DFT results

CsMnF4·2H2O in C2/c by r2SCAN+U shifted to the HSE06 gap -> photon energy hν at the 1 per micron onset of direct absorption 4.17 eV, calculated E_onset − Eg 0.06 eV, photon energy hν at the 10 per micron onset of direct absorption 6.77 eV, α_dir(589 nm) 0.00 per μm, maximum theoretical PV efficiency for a 0.5-micrometer-thick absorber (direct absorption only) 0.0 %
Rb3Ce3GeS8 in R-3m by r2SCAN+rVV10 -> enthalpy of formation -1.71 eV atom⁻¹